Calculated properties

Within WC, Mn2PtPd5 (P4/mmm) is found to have a density of states within about 0.2 eV of the Fermi level of 1.073 states/eV per atom, a spin polarisation near the Fermi level of 9.62 % and a largest spin moment on one atom of 3.843 μB.